compound; space group; case; method; remark; ⁹¹Zr isotropic hyperfine coupling constant [MHz]
HfZrO4; Pc; Mg on Hf's site next to Y on Hf's site, polar orthorhombic phase, Hf and Zr in alternate (001) planes, charge 0, spin 1/2, about C1 symmetry, nucleus: Zr with 7 O at 2.06 to 2.27 Å, 2.1 Å from the atom with the most spin; DD-PBE0 on HSE06 geometries; "a lower, rearranged state exists; the isotropic part is numerically unsure by about 3 MHz; the isotropic part lacks core polarization"; 8.55
monoclinic ZrO2; P21/c; Nb on Zr's site next to interstitial F, charge -1, spin 1/2, about C1 symmetry, nucleus: Zr with 7 O at 2.04 to 2.30 Å, 3.8 Å from the atom with the most spin; DD-PBE0 on HSE06 geometries; "hardly checked against measurements for such a metal; the isotropic part is numerically unsure by about 3 MHz; the isotropic part lacks core polarization"; -7.38